| compound | space group | functional | 400–700 nm absorption cross section per volume of a sphere in water in the small-particle limit [μm²/μm³] | 700–1350 nm absorption cross section per volume of a sphere in water in the small-particle limit [μm²/μm³] |
|---|---|---|---|---|
| VNiPt4 | Cmmm | DFT-r2SCAN | 7.8 | 2.3 |
| telluronevskite (Bi3Se2Te) | - | r²SCAN+rVV10 | 5.9 | 1.9 |